DFT results

| crystal | system | method | remark | result |
|---|---|---|---|---|
| bare TiN(100) | reaction Ru(tmm)(CO)3 → Ru(tmm)(CO)2* + CO* (Ru(tmm)(CO)3 = tricarbonyl(trimethylenemethane)ruthenium) at a full inhibitor layer of pinacolborane (bound by HBpin → HBpin*; 2.2 per nm²), less one molecule per cell,, 1.78 nm² cell, gas at 10 Pa | transition-state theory on rev-vdW-DF2//r²SCAN+rVV10 | not checked against measurements; an unconfirmed saddle; its electronic state is in doubt; the inhibitors move aside, over an unknown barrier; with estimated vibrations | Arrhenius parameter Ea for the rate constant from the adsorbed state at 250 °C 0.64 eV; log10 of the rate constant from the adsorbed state in s⁻¹ at 250 °C 6.9; log10 of the rate constant of the reverse reaction in s⁻¹ at 250 °C 3.1; log10(forward TOF / s⁻¹) at 250 °C, without the back reaction 1.4 |
| bare Ru(0001) | reaction Ru(tmm)(CO)3 → C7H5O3Ru* + H* (by C-H scission; Ru(tmm)(CO)3 = tricarbonyl(trimethylenemethane)ruthenium) at a full inhibitor layer of octylphosphonic acid (bound by OctPO3H2 → PC8H18O3* + ½ H2; 5.7 per nm²), 1.57 nm² cell, gas at 10 Pa | transition-state theory on r²SCAN+rVV10 | not checked against measurements; an inhibitor lifts off the surface, over an unknown barrier; from a constrained structure, not a true saddle; includes a rearrangement of the surface; the inhibitors move aside, over an unknown barrier; with estimated vibrations | log10 of the attempt frequency for reaction from the adsorbed state in s⁻¹ at 250 °C 12.5; log10 of the rate constant from the adsorbed state in s⁻¹ at 250 °C -67.9 |
| clean Cu(111) | (ethylcyclopentadienyl)(pyrrolyl)ruthenium adsorbed on a full inhibitor layer of butanethiol (bound by BuSH → C4H9S* + ½ H2; 6.1 per nm²), less one molecule per cell,, 1.48 nm² periodic slab model | r²SCAN+rVV10 | - | smallest adsorbate–inhibitor H–H separation 2.17 Å; height of the precursor's Ru relative to the undisturbed layer's topmost non-H atom 2.4 Å; total Bader charge of the adsorbed molecule 0.00 e |
| amorphous HfO2 with 6.7×10¹⁴ OH/cm² | reaction CoCp(CO)2 → Co(C5H5)(CO)* + CO (CoCp(CO)2 = dicarbonyl(cyclopentadienyl)cobalt), 1.19 nm² periodic slab model | r²SCAN+rVV10 | one patch of a glass that a learned potential made; other bonds change too; the saddle may be that of another motion | dTS(Co–O) of the bond formed in the reaction 1.96 Å; Co–C separation at the saddle point for the bond that breaks 3.14 Å; lower bound on the imaginary frequency of the transition state 86 cm-1; ZPE contribution to the energy of the transition state measured from the separated reactants -0.04 eV |